DFT results

We ran DFT-r2SCAN on ordered ScP$_{0.5}$As$_{0.5}$(11-20) surface [#194] (film 3.8 angstroms in thickness) and found that its E$_{vac}$ − E$_{VBM}$ is 5.7 eV.

When PbCdOCl$_2$(010) surface [#14] (film 18.1 angstroms in thickness) is calculated with BEEF-vdW, the E$_{vac}$ − E$_{VBM}$ is 7.3 eV.